| compound | case | method | remark | result |
|---|---|---|---|---|
| bilayer of GaSe-type GaInS2 (S-Ga-In-S from the bottom) on PtSe2 midway between AbC AbbA and AbC BccB stacking | anion positions in capital letters, lowest plane first, strained to remove the lattice mismatch | HSE06-D3(BJ) on r²SCAN+rVV10 geometries | not checked against measurements; sensitive to the layer spacing, which this method didn't relax | energy relative to AbC AbbA stacking 36.96 meV per unit cell |
| parallel bilayer of GaSe-type InS on SnSe2 midway between AbC AbbA and AbC BccB stacking | anion positions in capital letters, lowest plane first, strained to remove the lattice mismatch | rev-vdW-DF2 | not checked against measurements; sensitive to the choice of valence shells | energy relative to AbC AbbA stacking 21.95 meV per unit cell; d_int (distance between the layers' facing atomic planes) 3.111 Å |
| bilayer of GaSe-type GaInS2 (S-In-Ga-S from the bottom) on SnSe2 in AbC CaaC stacking | anion positions in capital letters, lowest plane first, strained to remove the lattice mismatch | LDA | not checked against measurements | energy relative to AbC AbbA stacking 71.59 meV per unit cell; d_int (distance between the layers' facing atomic planes) 3.644 Å; electrostatic potential offset between vacuum plateaus (top minus bottom) 323.4 mV |
| bilayer of GaSe-type Ga2SSe (Se-Ga-Ga-S from the bottom) on PtSe2 midway between AbC AbbA and AbC BccB stacking | anion positions in capital letters, lowest plane first, strained to remove the lattice mismatch | HSE06-D3(BJ) on r²SCAN+rVV10 geometries | not checked against measurements; sensitive to the layer spacing, which this method didn't relax | energy relative to AbC AbbA stacking 27.95 meV per unit cell |
| a bilayer of GaSe-type GaInSe2 (Se-In-Ga-Se from the bottom) on SnSe2 midway between AbC AbbA and AbC BccB stacking | sites lettered from the bottom, anions in capitals, strained to a common lattice | rev-vdW-DF2 | not checked against measurements; sensitive to the choice of valence shells | energy relative to AbC AbbA stacking 22.21 meV per unit cell; d_int (distance between the layers' facing atomic planes) 3.160 Å |